Computed values

With DFT-PBE, we obtain for tetragonal Co1 Ni1 W2 [P4/mmm, No. 123] (on the lattice of Fe2CoNi) a density of states within about 0.2 eV of the Fermi level of 1.161 states/eV per atom.
With DFT (LDA), we obtain for an isolated sheet of Mo1 S2 Se2 Sn1 a density of states within about 0.2 eV of the Fermi level of 0.361 states/eV per atom.